Computed values

In experiments on MnTe (hexagonal, P63/mmc), the density is 6 g/cm³ (298 K). DFT (PBEsol) predicts that MnTe (P6₃/m, No. 176) has a D_calc of 6.79 g cm⁻³ and a density of states at the Fermi level of 0.35 per eV per atom.
r2SCAN meta-GGA gives RhPtO₄ (P2/m, No. 10) a D_calc of 9.48 g cm⁻³, an energy relative to competing phases of 11 meV/atom, a cohesive energy of 4.53 eV/atom and a density of states at the Fermi level of 0.37 per eV per atom.
r2SCAN meta-GGA predicts that half-Heusler BeLiAs has a magnetic moment per atom of 0.0 μB per atom.
r²SCAN+U predicts that Mn₃Sr₄O₉ (Immm, No. 71) (remark: the magnetic order is undecided) has a magnetic moment per atom of 0.0 μB per atom.
r2SCAN meta-GGA predicts that BeLi₂SiS₄ (I4̄, No. 82) has a D_calc of 2.09 g cm⁻³ and an energy relative to competing phases of -12 meV/atom.
DFT (PBE) gives BiCs₃O₄ (P4̄2₁c, No. 114) an average volume per atom of 28 Å3/atom.
r²SCAN+rVV10 gives ZnPrLi₄Sb₃ (R3m, No. 160) (element: Li) (remark: 4f levels left out) an average binding energy of interstitial Li of 0.32 eV/atom, an average Li insertion potential vs. Li metal of 0.32 V, a volumetric strain ΔV/V0 due to filling with Li of 0.7 %, an energy above competing phases after full Li insertion of 78 meV/atom and an unsigned volume change on lithium uptake, per atom taken up of 1.3 Å^3.
r2SCAN meta-GGA gives Ir₂GdSi₂ (I4/mmm, No. 139) a shear modulus of 116.5 GPa and an elastic modulus (E) of 289 GPa.
r2SCAN meta-GGA gives Cr₅Rb₆S₈ (I4mm, No. 107) (remark: the magnetic order is undecided) a magnetic moment per atom of 0.2 μB per atom.
r2SCAN meta-GGA gives Zr₂CAs (P6₃/mmc, No. 194) a D_calc of 6.78 g cm⁻³, an energy relative to competing phases of 29 meV/atom, a cohesive energy of 6.60 eV/atom and a density of states at the Fermi level of 0.52 per eV per atom.
r²SCAN+rVV10 gives LiAsTe₂ (I4₁/amd, No. 141) an average volume per atom of 25 Å3/atom.
r²SCAN+rVV10 predicts that AuBa₂Sb (Fm3̄m, No. 225) has a magnetic moment per atom of 0.0 μB per atom.
r2SCAN meta-GGA predicts that VCsN₂ (Cmce, No. 64) has a shear modulus of 14 GPa and an elastic modulus (E) of 36 GPa.
rev-vdW-DF2 predicts that LiGeCl₃ (R3c, No. 161) has an average volume per atom of 24 Å3/atom.
r2SCAN meta-GGA gives AlLa₂Ca (Cmcm, No. 63) a magnetic moment per atom of 0.1 μB per atom.
r²SCAN+rVV10 gives ZrMgK₂S₄ (P2/m, No. 10) a magnetic moment per atom of 0.0 μB per atom.